{"formula": "hexagonal AgSbZn", "sg": "P6_3mc", "xc": "DFT (PBEsol)", "remark": "doubtful", "electronic density of states near the Fermi level (within about 0.2 eV) [states/eV per atom]": 0.376}
{"formula": "tetragonal IrTa4", "sg": "I4/m", "xc": "HSEsol", "electronic density of states near the Fermi level (within about 0.2 eV) [states/eV per atom]": 0.431}
{"formula": "AuBi", "sg": "I4/m", "xc": "DFT (PBEsol)", "electronic density of states near the Fermi level (within about 0.2 eV) [states/eV per atom]": 0.416}
{"formula": "cubic Co4NbRu", "sg": "F-43m", "xc": "TM", "electronic density of states near the Fermi level (within about 0.2 eV) [states/eV per atom]": 1.094, "spin polarization near the Fermi level [%]": -45.92, "maximum spin magnetic moment on a single atom [μB]": 1.523}
{"formula": "orthorhombic CoPt2W", "sg": "Cmcm", "case": "in the WRh2Co lattice", "xc": "r2SCAN meta-GGA", "electronic density of states near the Fermi level (within about 0.2 eV) [states/eV per atom]": 0.823, "spin polarization near the Fermi level [%]": -10.43, "maximum spin magnetic moment on a single atom [μB]": 1.215}
{"formula": "tetragonal Al4LuNb2", "sg": "I4/mmm", "case": "+2% (001) biaxial strain", "xc": "optB88-vdW", "electronic density of states near the Fermi level (within about 0.2 eV) [states/eV per atom]": 0.539}
{"formula": "Hf3ZrBi2As2", "sg": "P3m1", "xc": "MS0", "electronic density of states near the Fermi level (within about 0.2 eV) [states/eV per atom]": 0.232}
{"formula": "tetragonal Co3Ru3TiW", "sg": "P-4m2", "case": "biaxially strained by +2% in the (100) plane, cell otherwise fixed", "xc": "r2SCAN meta-GGA", "electronic density of states near the Fermi level (within about 0.2 eV) [states/eV per atom]": 1.090, "strain energy [meV atom⁻¹]": 17.70, "mean in-plane stress (negative in compression) [GPa]": 10.94}
{"formula": "CrFeCo4Al2", "sg": "R-3m", "xc": "AM05", "electronic density of states near the Fermi level (within about 0.2 eV) [states/eV per atom]": 0.639, "spin polarization near the Fermi level [%]": 92.28, "maximum spin magnetic moment on a single atom [μB]": 2.745}
{"formula": "hexagonal Fe6GaSn", "sg": "P-6m2", "case": "in the Fe6GaGe lattice", "xc": "DFT (PBEsol)", "electronic density of states near the Fermi level (within about 0.2 eV) [states/eV per atom]": 0.624, "spin polarization near the Fermi level [%]": -12.33, "maximum spin magnetic moment on a single atom [μB]": 2.071}
{"formula": "cubic Ga", "sg": "Fm-3m", "xc": "HSE06 hybrid DFT", "electronic density of states near the Fermi level (within about 0.2 eV) [states/eV per atom]": 0.333, "Fermi velocity averaged over the Fermi surface [10⁵ m/s]": 18.78}
{"formula": "Ir8Si", "sg": "I4/mmm", "xc": "r2SCAN meta-GGA", "electronic density of states near the Fermi level (within about 0.2 eV) [states/eV per atom]": 1.103, "G_VRH [GPa]": 118.3, "Hill Young's modulus E_H [GPa]": 318.7, "elastic stiffness c11 [GPa]": 581.9, "elastic stiffness c12 [GPa]": 220.0, "elastic stiffness c13 [GPa]": 253.0}
{"formula": "TaVNi6", "sg": "Pmm2", "xc": "DFT (PBEsol)", "electronic density of states near the Fermi level (within about 0.2 eV) [states/eV per atom]": 0.763}
{"formula": "trigonal Al2Hf6O", "sg": "P-3m1", "xc": "PBEsol+SOC", "electronic density of states near the Fermi level (within about 0.2 eV) [states/eV per atom]": 0.944}
{"formula": "cubic Mn6PdPt", "sg": "Fm-3m", "xc": "WC", "electronic density of states near the Fermi level (within about 0.2 eV) [states/eV per atom]": 1.244, "spin polarization near the Fermi level [%]": 13.23, "maximum spin magnetic moment on a single atom [μB]": 0.487}
{"formula": "tetragonal Al2MoTi3", "sg": "P4/mmm", "case": "P = 8 GPa", "xc": "WC", "electronic density of states near the Fermi level (within about 0.2 eV) [states/eV per atom]": 0.633}